gas-phase electron–GaCl(OH2) collision process yielding the Ga(OH2)⁺ fragment ion, a neutral Cl atom and 2 free electrons | PBE0-D3(BJ)//ωB97X-D3(BJ) (remark: not checked against measurements) | minimum energy thermochemically required for the reaction at 0 K 9.99 eV
Ti substituting for Al at the Σ3 (111)[1-10] symmetric tilt grain boundary in CsCl-type NiAl, substituting on the most open Al site, one solute atom per 0.57 nm² | r²SCAN (remark: not checked against measurements) | segregation energy from substitutional solution in the NiAl bulk (negative when the solute is bound) -0.31 eV